{"formula": "rock-salt titanium mononitride", "sg": "#225", "case": "B incorporated on the N sublattice, 1 in 16", "xc": "rSCAN", "remark": "doubtful: it includes the strain energy of another functional's geometry", "substitution energy [eV]": 2.6}
{"formula": "3C-silicon carbide", "case": "P incorporated on the Si sublattice, 1 in 16", "xc": "LAK", "remark": "doubtful: it includes the strain energy of another functional's geometry", "substitution energy [eV]": 1.9}
{"formula": "SrGa2 (strontium digallide)", "sg": "#191", "case": "La incorporated on the Sr sublattice, 1 in 8", "xc": "DFT-r2SCAN", "substitution energy [eV]": -0.5}
{"formula": "CaHF (calcium hydride fluoride)", "sg": "#216", "case": "La incorporated on the Ca sublattice, 1 in 8", "xc": "WC", "substitution energy [eV]": 1.5}